Calculated properties

Task: estimate the r2SCAN meta-GGA result for P migration by the interstitial mechanism in Ni2Al3 [P-3m1] (at rest P takes a site of Al and pushes that atom out, at the highest saddle for diffusion within the (001) plane, P next to 3 Ni and 6 Al, host Al displaced off the lattice sites).
Answer: energy ħω of the lower of the two P modes transverse to the diffusion path (frozen lattice) 34 meV and higher vibrational energy ħω of P perpendicular to the migration path (host atoms fixed) 39 meV